KBiSeTe (R3m), (11-20) surface, 10.9 Å film by DFT (LDA) (remark: doubtful: it includes the strain energy of another functional's geometry) -> surface energy 0.49 J/m²
ordered Ta1.5Nb0.5Mn, film with its surfaces parallel to the (110) planes, roughly 9 Å in thickness, a {110} face of the cubic parent, outermost manganese substituted with rhenium by DFT (PBEsol) -> work function 4.74 eV
monoclinic PtNiAl3 (P21/m) by PET-OMat-S (machine-learned potential) -> volume 15.1 Å³ per atom
trigonal HfNb2C3 (P-3m1) by hybrid DFT (HSE06) -> density of states within about 0.2 eV of the Fermi level 0.221 states/eV per atom
hexagonal ordered Hf0.25Zr0.75N (P-6m2), neutral N vacancy defect (next to 6 Zr), cell size N_atoms = 32 by r²SCAN+D3(BJ)-ATM -> density of states within about 0.4 eV of the Fermi level 0.297 states/eV per atom
trigonal SrVZnF6 (11-20) (P312), film thickness 8.1 Å by r²SCAN+rVV10 -> ionization potential 3.84 eV
ReSeTe, substitutional As impurity at the Se site (site 1 of 2) in a sheet, substituted fraction x = 1/12 by r²SCAN+SOC (remark: doubtful: it includes the strain energy of another functional's geometry) -> substitution energy 0.97 eV
orthorhombic Ca5InSi2 (Fmmm), neutral In on the Si site, cell size N_atoms = 32 by DFT (r2SCAN) (remark: doubtful: a label or description may not fit the structure that was computed) -> mean outward shift of the defect site's first shell of neighbours 0.080 Å
tetragonal TiTa (100) (P4/nmm), film thickness 4.9 Å by EAM (force field) -> surface energy 1.89 J/m²
monoclinic Ba4SnGeO8 (Pm) by DFT (PBEsol) -> volume 18.2 Å³ per atom
NaC4N3 (P-1) by DFT (LDA) -> calculated widest gap near the Fermi level 3.533 eV, calculated gap between filled and empty levels 3.533 eV
orthorhombic Sn3SiGe4C8 (Fmm2) by PET-OMat-S (machine-learned potential) -> energy of formation 0.48 eV per atom
tetragonal Ca2RhAu3Ga4 (P-4m2), neutral Rh on the Au site (4-fold site), 30-atom host supercell, chemical potentials taken from the elemental phases by PET-OMat-S (machine-learned potential) -> defect formation energy -0.65 eV
tetragonal BaCoSi (100) (P4/nmm), film thickness 3.9 Å by GAM -> work function 3.50 eV
rhombohedral Hg2Zn6S5Se3 (R3m), substitutional As impurity at the Se site (site 1 of 3), substituted fraction x = 1/9 by SOGGA (remark: doubtful: it includes the strain energy of another functional's geometry) -> substitution energy 1.90 eV
tetragonal RuRh2Al3 (P4/mmm), neutral Rh on the Ru site, 24-atom host supercell, chemical potentials taken from the elemental phases by DFT (r2SCAN) -> defect formation energy -1.01 eV
hexagonal Ti5Sn3 (P63/mcm) by HSEsol -> density of states within about 0.4 eV of the Fermi level 0.495 states/eV per atom
hexagonal CePdSb (P63/mmc), substitutional Ag impurity at the Pd site, Ag doping level: 12.5% by SCAN+rVV10 -> density of states within about 0.4 eV of the Fermi level 0.790 states/eV per atom, spin polarisation near the Fermi level 68.85 %, net spin moment of the cell 9.097 μB, largest spin moment on one atom 1.023 μB
Cd2ZnSSe2 (P3m1), Al substituting for Zn, 1 in 4 by DFT (r2SCAN) -> lattice constant a 4.182 Å, lattice constant c 10.32 Å, mean distance from the doped site to its 4 nearest neighbours 2.429 Å, change in volume per atom 1.845 %
trigonal Ce2N2Se (10-11) (P-3m1), film thickness 9.1 Å by r²SCAN+D3(BJ)-ATM -> ionization potential 2.71 eV
Fe2Si (P-3m1), Pd substituting for Fe (next to 2 Fe and 6 Si), 1 in 24 by DFT (PBEsol) -> lattice constant a 3.902 Å, lattice constant c 4.818 Å, mean distance from the doped site to its 8 nearest neighbours 2.512 Å, change in volume per atom 1.857 %
monoclinic Sc8PdCu2 (C2/m), neutral Cu on the Sc site (site 1 of 4), 33-atom host supercell, chemical potentials taken from the elemental phases by r²SCAN+D3(BJ)-ATM -> defect formation energy 0.29 eV
spinel nickel cobalt sulphide, neutral S vacancy defect, 28-atom host supercell, chemical potentials taken from the elemental phases by DFT (r2SCAN) -> defect formation energy 2.72 eV
tetragonal Ti4CuGa5 (P4/m) by optB88-vdW (remark: doubtful: it includes the strain energy of another functional's geometry) -> energy of formation -0.39 eV per atom
tetragonal Nb2Rh3Zn (P4/mmm), neutral Zn vacancy defect, 24-atom host supercell, chemical potentials taken from the elemental phases by PET-OMAD-S (machine-learned potential) -> defect formation energy 2.18 eV
tetragonal SrNiGa3 (I4mm) by r²SCAN+rVV10 -> density of states within about 0.2 eV of the Fermi level 0.465 states/eV per atom
tetragonal MgHgZn2Se4 (I-42m), substitutional Bi impurity at the Se site, substituted fraction x = 1/16 by hybrid DFT (HSE06) (remark: doubtful) -> net spin moment of the cell 0.000 μB, largest spin moment on one atom 0.000 μB
orthorhombic TiWO5 (Pmm2), substitutional Ga impurity at the Ti site, Ga doping level: 25% by hybrid DFT (HSE06) -> calculated widest gap near the Fermi level 1.111 eV, calculated gap between filled and empty levels 0.000 eV
hexagonal Ti4SiC2As (11-20) (P-6m2), film thickness 4.6 Å by vdW-DF3-opt1 -> density of states within about 0.2 eV of the Fermi level 0.551 states/eV per atom
monoclinic V2AgGa (P21/m) by DFT (r2SCAN) -> volume 14.7 Å³ per atom
monoclinic PdNi (001) (C2/m), film thickness 17.3 Å by WC -> density of states within about 0.2 eV of the Fermi level 1.519 states/eV per atom, spin polarisation near the Fermi level -79.06 %, largest spin moment on one atom 0.840 μB
trigonal TaWMo2N4 (P-3m1), neutral Ta vacancy defect, cell size N_atoms = 32 by DFT (PBEsol) -> density of states within about 0.4 eV of the Fermi level 0.373 states/eV per atom